Relaxed structures from a DFT study of an In vacancy near the interface of Al2O3 on As-terminated In0.5Ga0.5As(001)

They can include metastable forms and reference structures, such as a clean host or a free molecule. Learned potentials proposed many of the starting structures, and made any amorphous part.

A periodic cell (Al116As112Ga48H8In47O162, charge +2, net moment 1 μB), relaxed in HSE06:
493
Lattice="11.849 11.7451 0 -11.849 11.7451 0 -0.5169 -0.4714 31.2563" pbc="T T T"
As 4.168 4.785 0.202
As 0.933 12.466 0.216
As -3.904 13.805 0.227
As 4.165 16.419 0.188
As -3.743 7.74 0.277
As -10.873 12.54 0.297
As 8.041 13.786 0.268
As -3.68 19.518 0.28
As -1.226 4.824 0.407
H 5.242 5.852 0.359
As -1.205 16.584 0.389
H 5.242 17.474 0.4
As 0.66 18.223 0.441
As 0.645 6.495 0.468
As 3.482 9.354 0.633
As -2.254 9.692 0.637
As 9.691 9.692 0.652
As -8.434 9.578 0.803
Ga -8.856 11.895 1.354
In 5.824 8.738 1.527
In -0.066 14.486 1.53
In -0.05 2.807 1.634
In -6.053 8.744 1.554
Ga 2.665 11.477 1.599
In 5.762 14.642 1.64
In -6.022 14.858 1.64
Ga 8.585 11.704 1.746
Ga -3.321 11.754 1.73
Ga 2.567 17.368 1.833
In 0.155 20.524 1.792
Ga 2.635 5.785 1.877
Ga -2.846 5.938 1.883
In -0.141 8.616 1.853
Ga -2.742 17.779 1.889
As 4.133 13.061 2.998
As -7.611 13.209 3.036
As -4.434 4.359 3.093
As -1.769 13.137 3.099
As -4.388 16.25 3.143
As 4.203 18.85 3.085
As 4.201 7.238 3.173
As -4.583 10.173 3.197
As 7.262 10.197 3.199
As 10.15 13.093 3.239
As 1.426 4.192 3.289
As 1.393 10.139 3.284
As 1.403 15.818 3.284
As -1.703 7.315 3.5
As -1.512 19.196 3.453
As -0.192 23.284 4.5
In -0.258 11.625 4.649
In -6.132 11.685 4.613
In 5.66 11.672 4.633
Ga -3.139 14.596 4.578
In 5.726 5.766 4.685
Ga 2.807 8.665 4.678
Ga 8.74 8.816 4.697
Ga -9.044 14.51 4.659
Ga 2.863 14.459 4.677
Ga 8.699 14.588 4.658
In -0.131 17.39 4.709
In 5.765 17.413 4.671
In -0.13 5.696 4.781
Ga -3.186 8.761 4.779
Ga 3.129 20.04 4.911
As -10.592 12.979 6.008
As -4.581 7.237 6.143
As -7.734 10.191 6.078
As 4.134 10.178 6.138
As 10.154 10.368 6.099
As 1.426 13.034 6.114
As -4.52 13.131 6.08
As 7.297 13.127 6.089
As -1.804 16.008 6.142
As -4.499 19.035 6.118
As 4.163 4.221 6.151
As -1.83 4.294 6.167
As 1.457 7.212 6.174
As -1.803 10.205 6.199
As 4.177 15.965 6.152
As 1.437 18.88 6.194
In -0.224 2.797 7.581
Ga 2.797 5.726 7.607
Ga -3.193 5.79 7.633
In -6.13 8.717 7.64
In -0.181 8.684 7.618
In 5.745 8.726 7.612
Ga -9.171 11.566 7.593
Ga 2.766 11.601 7.639
Ga -3.171 11.678 7.609
Ga 8.696 11.746 7.602
In -6.086 14.542 7.636
In -0.16 14.535 7.574
Ga -3.164 17.53 7.584
In -0.157 20.483 7.571
In 5.755 14.544 7.666
Ga 2.817 17.419 7.657
As 1.401 4.258 9.03
As 4.159 7.205 9.045
As 7.375 10.201 9.038
As -7.749 13.059 9.027
As -1.784 19.01 9.028
As -4.528 4.31 9.109
As -1.806 7.237 9.086
As -10.451 10.133 9.12
As 1.408 10.14 9.103
As -4.528 10.202 9.073
As -1.776 13.106 9.056
As 4.149 13.067 9.105
As 10.068 13.119 9.099
As 1.403 16.001 9.081
As -4.518 16.062 9.074
As 4.14 18.947 9.071
Ga 2.767 2.812 10.522
In -0.225 5.709 10.523
Ga 2.783 8.633 10.539
Ga 8.708 8.736 10.55
In -0.196 11.631 10.544
Ga -3.128 14.587 10.514
In -0.222 17.49 10.515
In -0.2 -0.111 10.571
Ga -3.135 2.853 10.557
In -6.146 5.757 10.593
In 5.707 5.756 10.566
Ga -3.165 8.728 10.569
In -6.131 11.632 10.568
In 5.783 11.623 10.577
Ga 2.785 14.555 10.561
Ga 2.777 20.369 10.572
As 1.382 1.399 11.995
As 4.126 4.255 12.031
As -4.55 7.246 12.015
As 1.368 7.169 11.979
As -7.669 10.078 11.992
As 4.202 10.073 11.971
As -1.777 10.189 12.035
As 10.077 10.182 12.05
As 1.378 13.134 11.996
As -4.505 13.16 11.985
As 7.363 13.156 12.022
As -1.767 15.991 12.02
As 1.359 18.92 12.006
As -4.538 18.991 11.986
As -1.764 4.241 12.054
As 4.128 16.009 12.064
Ga -9.059 11.609 13.321
Ga 2.804 11.602 13.303
Ga -3.194 5.731 13.421
Ga -3.192 17.475 13.402
Ga 2.674 5.681 13.482
In -0.186 8.663 13.481
Ga -3.107 11.744 13.477
Ga 8.758 11.742 13.503
In -6.06 14.595 13.537
Ga 2.671 17.429 13.505
In -0.187 20.414 13.509
In -0.169 2.811 13.609
In -6.101 8.664 13.599
In 5.759 8.659 13.579
In -0.174 14.563 13.589
In 5.793 14.596 13.558
As -10.428 10.259 14.82
As 1.428 10.251 14.796
As -7.705 13.016 14.796
As 4.143 13.009 14.795
As 4.018 7.14 14.914
As -1.869 7.166 14.866
As -4.452 10.287 14.893
As 7.4 10.278 14.894
As -1.875 18.903 14.866
As 4.009 18.893 14.936
As -4.544 16.173 15.036
As -1.715 1.357 15.147
As 1.388 4.263 15.138
As -4.541 4.428 15.055
As -1.725 13.106 15.122
As 1.379 16.002 15.14
Ga -3.067 8.797 16.308
Ga 8.778 8.787 16.311
Ga -9.004 8.882 16.292
Ga 2.848 8.873 16.271
In -6.228 11.564 16.379
In 5.621 11.557 16.376
Ga -9.066 14.29 16.422
Ga 2.782 14.285 16.42
Ga -3.146 2.95 16.477
In -0.325 5.806 16.483
Ga -3.151 14.695 16.461
In -0.327 17.548 16.484
In 5.51 5.735 16.559
In -11.934 11.528 16.615
In -0.083 11.529 16.585
In 5.512 17.485 16.57
As -5.272 7.989 17.512
As 0.74 8.005 17.483
As 6.575 7.981 17.507
As 0.736 19.745 17.493
H -3.42 12.093 17.727
H 8.433 12.083 17.728
As -9.721 12.33 17.781
As 2.124 12.325 17.772
As -4.53 13.127 17.759
As 7.322 13.117 17.762
As -7.275 15.279 17.754
As 4.571 15.278 17.755
As -1.203 9.493 17.902
As -7.162 9.609 17.866
As 4.683 9.599 17.855
As -1.21 21.227 17.912
As -1.852 4.517 18.249
As -1.856 16.262 18.244
H 1.064 7.718 18.934
H 1.056 19.451 18.943
Al 3.015 3.956 19.447
Al 3.013 15.706 19.447
O -2.256 11.512 19.74
O 9.6 11.512 19.743
O 1.414 4.663 19.761
O -4.969 5.908 19.831
O 1.412 16.413 19.763
O -4.969 17.654 19.828
Al -0.159 3.746 19.87
Al -4.934 7.849 19.912
Al 6.916 7.851 19.906
Al -0.162 15.495 19.865
O -0.001 1.959 19.972
Al -3.213 5.719 19.978
O -0.006 13.707 19.961
Al -3.213 17.465 19.973
Al -10.278 12.792 20.084
Al 1.567 12.798 20.072
O -4.913 9.619 20.198
O 6.941 9.623 20.188
Al -4.389 13.493 20.19
Al 7.469 13.49 20.191
O -7.341 12.092 20.326
O 4.526 12.101 20.308
O -3.073 7.493 20.399
O -3.073 19.239 20.399
Al -1.448 1.054 20.504
O -2.714 2.34 20.525
Al -3.524 10.677 20.516
Al 8.332 10.675 20.517
Al -1.452 12.8 20.496
O -2.72 14.084 20.519
O 3.826 5.166 20.57
Al -6.23 10.82 20.628
Al 5.63 10.828 20.625
O 3.826 16.913 20.571
O -9.097 14.245 20.663
O 2.754 14.245 20.66
O -5.76 14.536 20.713
O 6.104 14.54 20.711
Al -7.35 13.701 20.776
Al 4.509 13.709 20.762
Al -6.37 5.752 20.884
Al 5.478 5.754 20.878
O -4.733 11.916 20.943
O 7.127 11.916 20.95
Al 2.136 5.84 21.052
O -6.394 7.516 21.101
O 5.453 7.52 21.09
Al 2.137 17.586 21.058
O -10.714 11.615 21.284
O 1.129 11.623 21.272
O 2.635 7.521 21.412
O 2.639 19.262 21.436
O -0.697 3.866 21.596
O -3.103 4.963 21.606
O 0.396 6.385 21.608
O -0.698 15.608 21.592
O -3.104 16.706 21.599
O 0.398 18.129 21.618
Al -2.015 8.253 21.664
Al -2.011 19.996 21.665
O -0.313 8.887 21.849
O -2.718 9.883 21.877
O 9.136 9.881 21.879
O -0.308 20.625 21.86
Al -2.509 3.327 22.017
Al -7.701 8.314 22.031
Al 4.142 8.324 22.009
O -7.118 10.034 22.026
O 4.736 10.042 22.016
Al -2.513 15.07 22.011
O -1.349 0.74 22.283
O -1.35 12.49 22.275
O -5.601 5.128 22.411
Al 1.08 7.852 22.389
Al 0.644 10.401 22.359
O -5.605 16.873 22.406
Al 1.082 19.588 22.415
Al 0.648 22.137 22.371
O 1.994 4.76 22.508
O -7.433 14.391 22.511
O 4.426 14.393 22.501
Al -5.67 15.074 22.463
Al 6.187 15.072 22.463
O 1.996 16.5 22.508
Al 0.197 4.984 22.635
O -4.056 14.299 22.644
Al 0.198 16.722 22.635
Al 2.714 3.192 22.729
O 7.802 14.298 22.653
Al 2.722 14.932 22.717
Al -3.923 5.894 22.924
Al -3.922 17.637 22.916
O -2.586 7.173 22.988
O 1.926 9.4 23.028
O -2.585 18.914 22.985
O -9.928 9.39 23.058
Al -2.113 10.861 23.214
Al 9.737 10.859 23.219
Al -0.429 1.844 23.33
O 1.247 2.419 23.304
Al -0.428 13.594 23.322
O 1.252 14.163 23.296
Al -7.061 10.973 23.587
Al 4.798 10.977 23.581
O -1.738 2.999 23.673
O -7.741 7.723 23.743
O 4.101 7.727 23.717
O -1.744 14.742 23.666
O -0.44 10.737 23.815
O -5.958 12.486 23.757
O 5.901 12.488 23.762
O -0.44 22.473 23.823
O -3.383 11.765 24.01
O 8.476 11.768 24.024
Al -4.376 13.224 24.008
Al 7.478 13.228 24.022
O 1.232 7.302 24.093
O -8.311 12.25 24.133
O 3.546 12.259 24.117
O 1.241 19.028 24.116
O -0.396 5.169 24.326
O -4.763 7.041 24.263
O -5.732 14.896 24.319
O 6.124 14.898 24.318
O -0.396 16.905 24.323
O -4.765 18.776 24.25
O -3.525 4.854 24.387
O -5.727 9.998 24.378
O 6.129 10 24.372
Al -7.213 13.681 24.432
Al 4.646 13.684 24.435
O -3.529 16.596 24.378
O -2.805 9.437 24.526
O 9.042 9.432 24.526
O 3.222 3.286 24.615
Al -3.046 7.716 24.626
Al -9.271 8.556 24.58
Al 2.578 8.573 24.551
O 3.233 15.036 24.608
Al -3.048 19.456 24.623
Al -6.457 7.186 24.816
Al 5.384 7.181 24.784
Al -1.883 4.288 24.894
O -8.089 9.963 24.868
O 3.765 9.969 24.851
Al -1.889 16.031 24.886
O -0.02 1.393 25.006
Al -4.143 10.446 24.951
Al 7.708 10.444 24.955
O -0.02 13.152 25.003
Al -5.166 4.637 25.1
Al -5.174 16.392 25.088
Al 1.537 2.38 25.204
Al 1.544 14.135 25.19
O 5.098 5.476 25.259
Al 0.817 6.093 25.326
O 5.115 17.222 25.277
Al 0.831 17.796 25.34
Al -11.971 11.455 25.395
Al -0.121 11.468 25.388
Al -8.83 11.438 25.685
Al 3.025 11.448 25.666
Al 3.59 4.605 25.799
O -3.943 13.413 25.796
O 7.905 13.408 25.818
Al 3.605 16.348 25.8
O 2.472 5.895 25.945
O 1.359 10.744 25.936
O -2.264 6.982 25.957
Al -6.533 9.847 25.995
Al 5.316 9.843 25.988
O -10.498 10.737 25.972
O 2.496 17.646 25.957
O -2.264 18.72 25.953
O 0.994 3.667 26.243
O 1.01 15.439 26.221
O 5.327 8.085 26.318
O 2.224 8.435 26.308
O -9.39 13.036 26.292
O 2.467 13.048 26.274
O -6.907 13.701 26.26
O 4.954 13.71 26.265
O 2.23 20.175 26.347
O -1.982 3.45 26.444
O -6.529 8.096 26.356
O -1.983 15.196 26.436
O -1.514 11.792 26.479
O 10.339 11.784 26.488
Al -2.312 1.662 26.598
O -4.744 10.26 26.592
O 7.104 10.25 26.594
Al -2.318 13.411 26.586
Al -5.29 14.088 26.73
O -5.034 15.85 26.739
Al 6.566 14.081 26.765
O 6.827 15.843 26.752
O 0.305 6.693 26.934
O -7.451 11.078 26.911
O 4.416 11.107 26.877
O 0.311 18.424 26.936
Al -1.255 7.552 27.241
Al -1.25 19.281 27.236
O -0.698 9.247 27.267
Al 1.141 9.554 27.335
O -0.692 20.978 27.277
O 3.515 3.843 27.445
O 3.529 15.587 27.444
Al 1.141 21.282 27.362
Al 2.166 6.991 27.461
Al -8.338 13.771 27.526
Al 3.514 13.77 27.524
Al 2.164 18.716 27.485
Al 1.11 3.644 27.975
Al 5.217 7.614 28.049
Al -1.214 10.824 27.979
Al 10.625 10.807 27.98
Al 1.119 15.384 27.96
Al -6.65 7.622 28.09
O 3.841 6.525 28.244
Al -4.156 10.022 28.249
Al -2.153 3.709 28.289
Al -5.087 4.849 28.344
Al 7.687 10.016 28.253
Al -2.154 15.452 28.281
Al -5.089 16.587 28.34
O 3.837 18.265 28.279
O -2.464 1.931 28.368
O -5.261 6.582 28.448
O 6.591 6.575 28.447
O -3.457 8.468 28.388
O 8.393 8.465 28.388
O -11.399 11.109 28.425
O 0.473 11.118 28.375
O -2.473 13.678 28.358
O -4.952 13.754 28.395
O 6.91 13.778 28.442
O 1.847 2.118 28.628
O 1.792 8.446 28.65
Al 4.761 11.216 28.636
O 1.864 13.864 28.607
O -0.494 4.108 28.674
O 1.7 5.267 28.707
O -2.796 11.117 28.704
O 9.053 11.109 28.708
Al -7.103 11.203 28.665
O -0.488 15.835 28.652
O 1.705 17.006 28.694
O 1.782 20.181 28.699
O -3.38 4.915 28.757
O -1.513 6.762 28.83
O 4.719 9.155 28.783
O -3.383 16.65 28.751
O -1.51 18.491 28.822
O -7.177 9.133 28.886
O -7.402 13.069 28.904
O 4.464 13.081 28.903
Al 3.618 4.887 28.954
O -5.306 11.158 29.014
O 6.555 11.182 29.01
Al 3.621 16.615 28.96
Al -3.411 6.858 29.086
Al -3.403 18.601 29.092
O -8.881 11.04 29.234
O 2.991 11.038 29.185
Al 8.01 12.546 29.194
Al -3.841 12.557 29.172
O -6.419 15.826 29.206
O 5.436 15.841 29.218
Al -0.067 5.746 29.291
Al -10.304 12.204 29.341
Al 1.563 12.196 29.336
Al -0.07 17.466 29.288
Al 3.073 9.276 29.575
Al -8.827 9.285 29.651
Al -6.169 14.084 29.664
Al 5.67 14.104 29.691
H -2.395 9.433 30.454
H 9.441 9.53 30.461

A periodic cell (Al116As112Ga48H8In47O162, charge +1), relaxed in HSE06:
493
Lattice="11.849 11.7451 0 -11.849 11.7451 0 -0.5169 -0.4714 31.2563" pbc="T T T"
As 4.166 4.776 0.197
As 0.939 12.455 0.221
As -3.907 13.802 0.23
As 4.154 16.323 0.157
As -3.736 7.728 0.264
As -10.867 12.535 0.287
As 8.074 13.752 0.288
As -3.531 19.595 0.328
As -1.221 4.81 0.402
H 5.247 5.835 0.358
As -1.126 16.633 0.425
H 5.227 17.379 0.382
As 0.645 6.491 0.47
As 0.701 18.322 0.55
As 3.531 9.351 0.641
As -2.26 9.685 0.636
As -8.374 9.589 0.756
As -1.868 21.407 0.85
Ga -8.838 11.882 1.323
In -6.049 8.695 1.545
In 5.896 8.766 1.52
In -0.048 14.483 1.54
In -0.039 2.797 1.631
Ga 2.679 11.467 1.601
In 5.795 14.587 1.633
In -6.04 14.832 1.644
Ga -3.339 11.739 1.736
Ga 8.694 11.655 1.752
Ga 2.6 17.332 1.82
Ga 2.642 5.79 1.875
Ga -2.852 5.921 1.87
In -0.155 8.607 1.855
Ga -2.741 17.755 1.887
In 0.441 20.403 2.435
As 4.134 13.046 3.002
As -7.631 13.196 3.028
As 4.186 18.834 3.04
As -4.459 4.365 3.086
As -1.778 13.127 3.087
As -4.402 16.228 3.13
As 4.222 7.244 3.153
As -4.615 10.164 3.19
As 7.302 10.202 3.215
As 1.423 4.2 3.283
As 1.393 10.126 3.275
As 10.147 13.118 3.255
As 1.397 15.815 3.298
As -1.722 7.306 3.492
As -1.6 19.089 3.545
Ga 2.6 20.214 4.394
As 11.619 11.549 4.514
In -6.222 11.624 4.625
In -0.269 11.61 4.637
In 5.667 11.659 4.628
Ga -9.063 14.499 4.647
Ga -3.179 14.552 4.571
Ga 8.676 14.604 4.648
In 5.711 17.437 4.64
In 5.713 5.748 4.674
Ga 2.811 8.652 4.665
Ga 8.707 8.785 4.742
Ga 2.85 14.449 4.674
In -0.146 5.693 4.773
Ga -3.216 8.756 4.761
In -0.176 17.315 4.79
As -7.928 10.091 5.905
As 1.229 1.234 6.003
As 4.147 4.205 6.143
As -4.618 7.234 6.12
As 7.311 7.26 6.145
As 4.13 10.167 6.132
As 10.135 10.349 6.116
As 1.412 13.015 6.11
As -4.572 13.081 6.057
As 7.287 13.126 6.086
As 4.161 15.961 6.139
As 1.427 18.868 6.136
As -1.854 4.302 6.163
As 1.449 7.204 6.163
As -1.823 10.192 6.183
As -1.862 15.926 6.175
In -6.267 8.72 7.508
Ga -9.18 11.518 7.515
In -0.166 20.42 7.538
In -0.255 2.794 7.569
Ga 2.78 5.71 7.595
Ga -3.228 5.797 7.617
In -0.199 8.676 7.6
In 5.716 8.709 7.623
Ga -3.215 11.647 7.594
Ga 2.753 11.585 7.629
Ga 8.676 11.734 7.598
In -6.111 14.509 7.623
In -0.184 14.488 7.589
Ga 2.781 17.431 7.608
Ga -3.193 17.495 7.593
In 5.735 14.542 7.651
As 1.378 4.245 9.019
As -4.612 10.155 9.001
As 7.352 10.19 9.037
As -7.785 13.023 8.993
As 4.105 18.94 9.042
As -1.81 18.988 9.023
As -4.549 4.305 9.098
As -1.829 7.231 9.07
As 4.13 7.186 9.05
As -10.475 10.113 9.081
As 1.391 10.124 9.095
As -1.814 13.064 9.056
As 4.13 13.061 9.094
As 10.047 13.11 9.094
As -4.552 16.029 9.076
As 1.382 15.993 9.055
Ga -3.157 2.845 10.545
Ga 2.743 2.783 10.496
In -0.249 5.701 10.507
Ga 2.757 8.618 10.536
Ga -3.22 8.718 10.523
Ga 8.687 8.717 10.539
In -6.157 11.607 10.531
In -0.22 11.606 10.539
In 11.637 11.609 10.542
Ga -3.153 14.559 10.508
Ga 2.757 14.55 10.541
In -0.243 17.468 10.5
Ga 2.745 20.362 10.542
In 5.682 5.732 10.561
In 5.759 11.615 10.568
In 5.672 17.503 10.564
As 1.359 1.378 11.98
As -1.784 4.231 12.044
As 4.098 4.229 12.019
As -4.578 7.234 11.998
As 1.343 7.153 11.975
As -7.695 10.065 11.973
As 4.18 10.062 11.964
As -1.82 10.165 12.011
As 10.06 10.17 12.035
As -4.536 13.132 11.97
As 1.356 13.121 11.982
As 7.343 13.147 12.014
As -1.79 15.971 12.01
As 4.105 16.003 12.047
As 1.336 18.907 11.991
As -4.56 18.973 11.978
Ga -9.077 11.595 13.309
Ga 2.782 11.593 13.293
Ga -3.218 5.722 13.405
Ga -3.211 17.457 13.389
Ga 2.653 5.66 13.471
In -0.221 8.65 13.463
Ga -3.132 11.726 13.461
Ga 8.741 11.73 13.488
In -6.082 14.575 13.523
In 5.769 14.589 13.541
Ga 2.65 17.421 13.49
In -0.206 20.4 13.494
In -0.187 2.796 13.593
In 5.738 8.646 13.567
In -6.127 8.656 13.579
In -0.192 14.549 13.577
As -10.447 10.247 14.811
As 1.401 10.236 14.78
As -7.725 13.001 14.791
As 4.125 12.999 14.786
As 3.999 7.123 14.904
As -1.895 7.151 14.857
As -4.474 10.273 14.883
As 7.382 10.266 14.882
As -1.895 18.888 14.855
As 3.99 18.884 14.925
As -4.56 4.417 15.044
As -4.563 16.155 15.025
As -1.732 1.344 15.137
As 1.369 4.245 15.132
As -1.744 13.089 15.109
As 1.362 15.989 15.13
Ga -3.089 8.784 16.298
Ga 8.759 8.774 16.298
Ga -9.02 8.873 16.284
Ga 2.829 8.861 16.253
In 5.605 11.545 16.367
In -6.243 11.552 16.374
Ga -9.081 14.277 16.42
Ga 2.768 14.274 16.414
Ga -3.167 14.678 16.449
Ga -3.165 2.937 16.466
In 5.498 5.724 16.55
In -0.344 5.794 16.47
In -0.343 17.537 16.472
In -11.95 11.518 16.607
In -0.099 11.517 16.575
In 5.495 17.478 16.557
As -5.289 7.979 17.51
As 0.72 7.994 17.472
As 6.558 7.973 17.503
As 0.717 19.736 17.484
H -3.429 12.08 17.726
H 8.419 12.073 17.726
As 4.561 15.273 17.743
As 4.66 9.587 17.843
As -9.737 12.319 17.781
As 2.107 12.312 17.764
As -4.539 13.115 17.76
As 7.307 13.106 17.762
As -7.288 15.27 17.752
As -1.224 9.481 17.89
As -7.179 9.599 17.863
As -1.23 21.216 17.9
As -1.861 4.512 18.248
As -1.863 16.256 18.244
H 1.042 7.703 18.922
H 1.032 19.437 18.935
Al 3.013 3.96 19.448
Al 3.016 15.702 19.444
O -2.248 11.519 19.741
O 9.604 11.517 19.744
O 1.412 4.669 19.764
O -4.967 5.91 19.83
O 1.416 16.414 19.761
O -4.967 17.657 19.829
Al -0.163 3.754 19.869
Al -4.932 7.852 19.908
Al 6.914 7.853 19.903
Al -0.16 15.5 19.864
O -0.003 1.967 19.974
Al -3.212 5.72 19.979
O -0.003 13.713 19.962
Al -3.212 17.468 19.974
Al -10.281 12.799 20.082
Al 1.568 12.798 20.066
O -4.907 9.625 20.189
O 6.942 9.626 20.185
Al -4.383 13.495 20.189
Al 7.467 13.489 20.191
O -7.328 12.102 20.322
O 4.533 12.096 20.313
O -3.072 7.496 20.399
O -3.074 19.242 20.403
Al -1.448 1.059 20.508
O -2.718 2.341 20.529
Al -3.516 10.68 20.513
Al 8.338 10.676 20.516
Al -1.447 12.807 20.499
O -2.717 14.089 20.524
O 3.828 5.17 20.569
Al -6.22 10.828 20.627
Al 5.641 10.831 20.643
O 2.758 14.237 20.635
O 3.831 16.914 20.564
O -9.096 14.247 20.663
O -5.75 14.542 20.715
O 6.1 14.534 20.716
Al -7.344 13.711 20.771
Al 4.503 13.704 20.768
Al -6.367 5.755 20.883
Al 5.48 5.758 20.88
O -4.723 11.919 20.947
O 7.135 11.916 20.96
Al 2.138 5.844 21.055
O -6.389 7.521 21.098
O 5.455 7.524 21.092
Al 2.144 17.589 21.052
O -10.718 11.625 21.284
O 1.132 11.626 21.272
O 2.64 7.523 21.419
O 2.646 19.267 21.423
O -0.7 3.874 21.595
O -3.105 4.965 21.608
O 0.4 6.39 21.612
O -0.693 15.615 21.592
O -3.099 16.712 21.602
O 0.407 18.134 21.612
Al -2.011 8.256 21.664
Al -2.01 19.999 21.668
O -0.308 8.89 21.851
O -2.712 9.887 21.875
O 9.136 9.884 21.882
O -0.306 20.631 21.857
Al -2.51 3.33 22.021
Al -7.696 8.323 22.025
Al 4.147 8.325 22.018
O -7.109 10.043 22.023
O 4.747 10.042 22.03
Al -2.506 15.077 22.016
O -1.35 0.745 22.287
O -1.345 12.497 22.28
O -5.603 5.128 22.409
Al 1.085 7.856 22.395
Al -11.201 10.401 22.372
Al 0.649 10.405 22.362
O -5.6 16.88 22.407
Al 1.092 19.599 22.398
O 1.995 4.762 22.508
O -7.427 14.401 22.508
O 4.419 14.396 22.502
Al -5.663 15.079 22.466
Al 6.185 15.071 22.465
O 2.004 16.507 22.507
Al 0.197 4.987 22.637
Al 0.205 16.729 22.633
Al 2.717 3.194 22.731
O -4.048 14.307 22.651
O 7.802 14.301 22.661
Al 2.728 14.946 22.753
Al -3.924 5.897 22.926
Al -3.916 17.641 22.92
O -2.581 7.174 22.986
O -9.918 9.402 23.043
O 1.931 9.404 23.033
O -2.58 18.919 22.991
Al -2.11 10.865 23.216
Al 9.736 10.859 23.226
Al -0.428 1.846 23.336
O 1.248 2.422 23.306
Al -0.423 13.598 23.33
O 1.255 14.171 23.31
Al -7.053 10.984 23.585
Al 4.805 10.977 23.596
O -1.736 3.004 23.675
O -7.736 7.729 23.734
O 4.107 7.729 23.724
O -1.734 14.753 23.672
O -0.437 10.738 23.817
O -5.95 12.499 23.76
O 5.902 12.491 23.765
O -0.438 22.478 23.826
O -3.375 11.774 24.016
O 8.479 11.771 24.035
Al -4.369 13.235 24.016
Al 7.479 13.23 24.031
O 1.238 7.305 24.096
O -8.303 12.262 24.13
O 3.551 12.258 24.13
O 1.253 19.045 24.097
O -0.396 5.174 24.326
O -4.76 7.05 24.252
O -5.724 14.909 24.323
O 6.119 14.898 24.317
O -0.385 16.916 24.321
O -4.76 18.776 24.259
O -3.527 4.857 24.39
O -5.719 10.01 24.374
O 6.138 10.007 24.389
Al -7.206 13.692 24.437
Al 4.649 13.683 24.45
O -3.519 16.601 24.381
O -2.801 9.443 24.52
O 9.049 9.433 24.529
O 3.226 3.293 24.615
Al -3.044 7.722 24.623
Al -9.263 8.569 24.571
Al 2.582 8.575 24.56
O 3.236 15.04 24.62
Al -3.038 19.456 24.635
Al -6.454 7.185 24.806
Al 5.389 7.184 24.794
Al -1.882 4.291 24.899
O -8.082 9.973 24.858
O 3.772 9.967 24.861
Al -1.876 16.043 24.895
O -0.017 1.396 25.011
Al 7.719 10.446 24.974
Al -4.137 10.453 24.952
O -0.017 13.147 25.006
Al -5.165 4.63 25.107
Al -5.163 16.403 25.097
Al 1.54 2.386 25.205
Al 1.539 14.131 25.212
O 5.104 5.479 25.264
Al 0.822 6.093 25.328
O 5.119 17.224 25.279
Al 0.834 17.833 25.324
Al -11.971 11.458 25.403
Al -0.119 11.463 25.394
Al -8.823 11.447 25.68
Al 3.032 11.447 25.678
Al 3.595 4.61 25.802
O -3.937 13.428 25.802
O 7.899 13.406 25.829
Al 3.605 16.354 25.812
O 2.478 5.901 25.946
O 1.363 10.742 25.938
O -2.264 6.989 25.954
Al 5.328 9.841 26.005
Al -6.527 9.85 25.991
O -10.491 10.743 25.962
O 2.488 17.643 25.952
O -2.259 18.719 25.966
O 0.999 3.678 26.238
O 1.001 15.423 26.246
O -6.525 8.098 26.34
O 5.339 8.082 26.33
O 2.231 8.436 26.317
O -9.382 13.045 26.289
O 2.472 13.045 26.286
O -6.9 13.724 26.263
O 4.956 13.717 26.277
O 2.242 20.181 26.336
O -1.98 3.45 26.447
O -1.973 15.206 26.445
O -1.512 11.796 26.483
O 10.335 11.785 26.492
Al -2.316 1.663 26.608
O 7.121 10.239 26.611
O -4.737 10.258 26.589
Al -2.312 13.419 26.595
Al -5.282 14.108 26.74
Al 6.566 14.077 26.791
O 6.831 15.839 26.756
O -5.018 15.872 26.752
O 0.306 6.701 26.927
O -7.434 11.097 26.893
O 4.429 11.11 26.883
O 0.318 18.456 26.903
Al -1.254 7.558 27.239
O -0.693 9.252 27.266
Al 1.146 9.555 27.342
Al -1.241 19.279 27.256
O -0.687 20.984 27.277
O 3.513 3.851 27.449
Al 1.146 21.287 27.353
Al 2.167 6.988 27.47
Al -8.335 13.779 27.529
Al 3.51 13.775 27.541
O 3.522 15.594 27.452
Al 2.148 18.72 27.487
Al 1.119 3.657 27.972
Al -1.211 10.828 27.984
Al 10.629 10.806 27.99
Al 1.115 15.396 27.982
Al -6.652 7.622 28.073
Al 5.227 7.617 28.066
O 3.851 6.527 28.247
Al -4.151 10.024 28.248
Al -2.149 3.711 28.297
Al -5.08 4.858 28.342
Al 7.709 10.009 28.273
Al -2.144 15.46 28.291
O 3.833 18.267 28.273
O -2.464 1.935 28.373
O -5.256 6.591 28.431
O -3.443 8.473 28.38
O 8.442 8.465 28.392
O -11.394 11.12 28.411
O 0.477 11.121 28.376
O -2.468 13.685 28.364
O -4.945 13.764 28.401
Al -5.071 16.61 28.358
O 6.606 6.597 28.497
O 6.909 13.779 28.467
O 1.852 2.127 28.623
Al 4.769 11.219 28.645
O 1.866 13.868 28.619
O -0.486 4.113 28.67
O 1.702 5.287 28.699
O 1.795 8.448 28.658
O -2.793 11.122 28.707
O 9.064 11.11 28.729
Al -7.095 11.214 28.651
O -0.485 15.83 28.694
O 1.69 17.022 28.72
O 1.789 20.193 28.686
O -3.374 4.923 28.752
O -1.506 6.767 28.828
O -7.165 9.145 28.848
O 4.724 9.16 28.786
O -3.367 16.659 28.775
O -1.473 18.486 28.849
O -7.394 13.079 28.902
O 4.47 13.082 28.909
Al 3.631 4.891 28.959
O -5.299 11.166 29.006
O 6.564 11.174 29.016
Al 3.619 16.62 28.969
Al -3.405 6.865 29.086
Al -3.36 18.619 29.142
O -8.876 11.049 29.198
O 2.994 11.039 29.185
Al 8.011 12.542 29.215
Al -3.842 12.558 29.179
O -6.41 15.838 29.204
O 5.443 15.855 29.212
Al -0.066 5.75 29.298
Al -10.301 12.21 29.334
Al 1.566 12.198 29.345
Al -0.081 17.442 29.412
Al -8.81 9.295 29.626
Al 3.079 9.28 29.581
Al -6.164 14.095 29.671
Al 5.66 14.12 29.713
H -2.39 9.434 30.456
H -2.058 21.254 30.665
